Computed values

RPBE on r²SCAN geometries predicts that calcium impurity atoms dissolved in AlMo₃ in Pm-3n (chemical-potential range limited by precipitation of the pure elements or by vacancies forming spontaneously, without other compounds as competing phases) (remark: the same calculation in r2SCAN missed its lab check; this route is in doubt) has an activation energy for Mo-vacancy-mediated diffusion at equilibrium under Mo-rich conditions, referenced to the most stable site of 5.54 eV and a Q (V_Mo mechanism, equilibrium, Al-rich, from the most stable site) of 5.23 eV.